Simulation summary

We ran RPBE ΔSCF on r2SCAN+rVV10 geometries on a C atom (bonded to H, O and C, and to Co of the surface) of intact adsorbed MeCHO on bare Co(0001) slab (coverage 1.19 per nm²) and found that its C 1s binding energy (referenced to the Fermi level, calibrated to one measured line) is 284.83 eV.
We ran RPBE ΔSCF on r2SCAN+rVV10 geometries on a C atom (in C2H6N; bonded to 3 H and N; one of 2 alike) of reacted Sn(NMe2)4 (split into C6H18N3Sn (on Ru) and C2H6N (on Ru)) on Ru(0001)-(2×2) with 0.25 ML of O in hcp sites (coverage 0.99 per nm²) (remark: its lab check passed, but had no case like this; other products may be lower) and found that its C 1s binding energy (referenced to the Fermi level, calibrated to one measured line) is 284.76 eV.
When a C atom (in C4H10Ga; bonded to 2 H, C and Ga; one of 2 alike) of reacted GaEt3 (split into C4H10ClGa (with Cl from the slab, with no bond to the surface) and C2H5 (on Si)) on silicon (100) surface in the 2×1 reconstruction with one chlorine atom bonded to each dimer atom (coverage 0.85 per nm²) is calculated with r2SCAN ΔSCF on r2SCAN+rVV10 geometries (remark: its lab check passed, but had no case like this; other products may be lower), the C 1s core-electron binding energy (CEBE) from the adsorbate-free substrate's vacuum level on a scale anchored to one measured line is 288.83 eV.
We ran r2SCAN ΔSCF on r2SCAN+rVV10 geometries on a C atom (bonded to 2 H and 2 C; C-C 1.52 to 1.53 Å; one of 2 alike) of intact adsorbed HexSH on dried non-crystalline SiO2 with strained, surface-exposed Si and free OH at an areal density of 1.4 nm⁻² (coverage 0.69 per nm²) (remark: its lab check passed, but had no case like this; one small patch, and a learned potential made the glass; the surface is metastable, as it has a lower form) and found that its C 1s core-electron binding energy (CEBE) from the adsorbate-free substrate's vacuum level on a scale anchored to one measured line is 290.22 eV.
When a C atom (bonded to 2 C and F, and to 2 Mo of the surface) of intact adsorbed hexafluorobutadiene on bare Mo(110) slab (coverage 0.89 per nm²) is calculated with PBEsol ΔSCF on r2SCAN+rVV10 geometries (remark: its lab check passed, but had no case like this; at best metastable, as a reacted form is lower), the C 1s binding energy (referenced to the Fermi level, calibrated to one measured line) is 286.01 eV.
When a C atom (bonded to 3 H and O) of intact adsorbed MeOH on Ir(111), with a quarter layer of O in fcc hollows (2×2) (coverage 0.98 per nm²) is calculated with PBEsol ΔSCF on r2SCAN+rVV10 geometries, the C 1s binding energy (referenced to the Fermi level, calibrated to one measured line) is 285.94 eV.
We ran PBEsol ΔSCF on r2SCAN+rVV10 geometries on a C atom (in C5H13O2Si; bonded to 2 H and 2 C) of the adsorbed product of the step O-H* + Si(nPr)(OMe)3 → O-Si(nPr)(OMe)2* + MeOH on hydroxylated monoclinic HfO2 (-111) facet with 2.3 terminal OH and 2.3 μ-OH groups per nm² (coverage 0.76 per nm²) (remark: its lab check passed, but had no case like this; the product may have lower forms) and found that its C 1s core-electron binding energy (CEBE) from the adsorbate-free substrate's vacuum level on a scale anchored to one measured line is 289.74 eV.
When a C atom (bonded to 3 H and C; one of 4 alike) of gaseous tetraethoxotitanium (Ti(OEt)4) (isolated molecule) is calculated with HSE06 ΔSCF on r2SCAN+rVV10 geometries, the C 1s XPS binding energy on the vacuum scale with single-line experimental calibration is 290.43 eV and the C 1s BE shift from C with 4 bonded H neighbors in CH4 vapor is -0.41 eV.
We ran RPBE ΔSCF on r2SCAN+rVV10 geometries on a C atom (bonded to 3 C and Sn) of gaseous (tert-butyl)tris(dimethylamido)tin (Sn(tBu)(NMe2)3) (isolated molecule) and found that its C 1s XPS binding energy on the vacuum scale with single-line experimental calibration is 289.97 eV and its C 1s BE shift from C with 4 bonded H neighbors in CH4 vapor is -0.87 eV.
We ran RPBE ΔSCF on r2SCAN+rVV10 geometries on a C atom (in C4HF5, which has no bond to the surface; bonded to H and 2 C) of reacted hexafluorobutadiene (split into C4HF5 (with H from the slab, with no bond to the surface) and HF (with H from the slab, with no bond to the surface)) on TiN(111) with a mixed O/OH termination (O:OH = 2:1) filling all sites of the next N layer (coverage 1.08 per nm²) (remark: its lab check passed, but had no case like this; an idealized termination; other products may be lower; a charge-transfer final state, so the main line may lie higher) and found that its C 1s binding energy (referenced to the Fermi level, calibrated to one measured line) is 284.89 eV.
When a C atom (bonded to O and 2 C; one of 6 alike) of gaseous tris(acetylacetonato)gallium (Ga(acac)3) (isolated molecule) is calculated with RPBE ΔSCF on r2SCAN+rVV10 geometries (remark: its lab check passed, but lacked some of these elements), the C 1s XPS binding energy on the vacuum scale with single-line experimental calibration is 291.89 eV and the C 1s BE shift from C with 4 bonded H neighbors in CH4 vapor is 1.05 eV.
We ran PBEsol ΔSCF on r2SCAN+rVV10 geometries on a C atom (in CH3; bonded to 3 H, and to Ta of the surface; one of 2 alike) of reacted InMe3 (split into CH3In (on Ta) and 2 × CH3 (on Ta)) on uncovered, distorted (100) face of TaN in its cubic phase (coverage 0.65 per nm²) (remark: its lab check passed, but had no case like this; the thin slab distorts; the surface is metastable, as it has a lower form; the slab is probably too thin, so it may be 0.4 eV off; other products may be lower) and found that its C 1s binding energy (referenced to the Fermi level, calibrated to one measured line) is 283.70 eV.
We ran PBEsol ΔSCF on r2SCAN+rVV10 geometries on a C atom (bonded to 3 H and N; one of 4 alike) of intact adsorbed SiMe2(NMe2)2 on pristine NiAl (110) facet (coverage 1.08 per nm²) (remark: its lab check passed, but had no case like this; the hole is probably overscreened in this small cell) and found that its C 1s binding energy (referenced to the Fermi level, calibrated to one measured line) is 286.04 eV.
We ran PBEsol ΔSCF on r2SCAN+rVV10 geometries on a C atom (bonded to H, N and 2 C; one of 2 alike) of gaseous (di-sec-butylamino)silane (SiH3(NsBu2)) (isolated molecule) and found that its C 1s XPS binding energy on the vacuum scale with single-line experimental calibration is 291.22 eV and its C 1s BE shift from C with 4 bonded H neighbors in CH4 vapor is 0.38 eV.
We ran r2SCAN ΔSCF on r2SCAN+rVV10 geometries on a C atom (in C10H9Ru; bonded to 2 C and Ru, and to Ru of the surface) of reacted RuCp2 (split into C10H9Ru (on Al and Ru) and H (on Ru)) on pristine RuAl (110) facet (coverage 1.00 per nm²) (remark: its lab check passed, but had no case like this; other products may be lower) and found that its C 1s binding energy (referenced to the Fermi level, calibrated to one measured line) is 284.43 eV.
When a C atom (in C2H5O; bonded to 3 H and C) of reacted Si(OEt)4 (split into C6H15O3Si (on W) and C2H5O (on W)) on bare W(110) slab (coverage 0.88 per nm²) is calculated with PBEsol ΔSCF on r2SCAN+rVV10 geometries (remark: its lab check passed, but had no case like this; other products may be lower), the C 1s binding energy (referenced to the Fermi level, calibrated to one measured line) is 284.95 eV.